DFT results

Al$_3$Ru$_2$ in I4/mmm, dissolved V, rich limits from the elemental reference phases or the onset of spontaneous vacancy formation, neglecting secondary compound phases; RPBE on r2SCAN geometries (remark: the same calculation in r2SCAN missed its lab check; this route is in doubt); equilibrium activation energy Q for diffusion via Ru vacancies in the Ru-rich limit, measured from its lowest-energy site 7.24 eV; equilibrium activation energy for diffusion by the Ru vacancy mechanism, relative to its most stable site (Al-rich limit) 3.47 eV
RuSi in Pm-3m, dissolved Al, rich limits set by the pure elements or spontaneous vacancies, ignoring other compounds; r²SCAN (remark: this method missed its lab check; may not be converged with the cell's size; this route is in doubt); equilibrium activation energy Q for diffusion via Ru vacancies in the Ru-rich limit, measured from its lowest-energy site 7.88 eV; equilibrium activation energy for diffusion by the Ru vacancy mechanism, relative to its most stable site (Si-rich limit) 7.07 eV